DFT results

crystal  space group  case  method  remark  volume [Å³/atom]
tetragonal Cu3Pt  No. 139  -  PET-OMat-S (machine-learned potential)  -  12.9
hexagonal Ti2AlN  No. 194  ε_[1-100] = -2%, uniaxial  MACE-MPA-0 (machine-learned potential)  -  13.0
trigonal SrMgAg2In2  No. 164  -  r2SCAN meta-GGA  -  24.9
tetragonal ordered MnAlSi0.25Ge0.75  No. 107  -  r2SCAN meta-GGA  -  14.6
Sc2InN  C2/m  -  GGA-PBEsol  -  16.7
L12 Ni3Co  -  -  r2SCAN+rVV10  doubtful: the cells may be in different spin or electronic states, so their differences needn't come from the stated change  10.5
monoclinic ZnCdSn3O8  No. 8  ε_[010] = +0.5%, uniaxial  PET-MAD-S 1.6 (machine-learned potential)  -  13.1
tetragonal HfRh2Cu  No. 123  -  optPBE-vdW  -  15.0
tetragonal HfAl2Mn3  No. 123  -  HISS  -  17.1
TiTaNbC3  P4mm  -  DFT-LDA  -  10.5
rhombohedral In7AsSb6  No. 160  -  GGA-PBEsol  -  33.7
Ga2SeTe2  Imm2  -  DFT-LDA  -  28.2